Task: estimate the r2SCAN+rVV10 result for the band of the wag of NH2 bonded to Hf (one mode per cell) at the reacting site after the step O-HfBr3* + NH3 → O-HfBr2(NH2)* + HBr (earlier: HfBr4 binds at O-H and loses Br as HBr) on α-cristobalite SiO2(101) slab bearing 4.9 single silanols (≡Si-OH) per square nanometer of surface (1.6 nm² surface cell) (remark: not checked against measurements; the product may have lower forms; less sure, as it couples to atoms that were held).
Answer: I_IR per cell (E ⊥ surface) 32 km/mol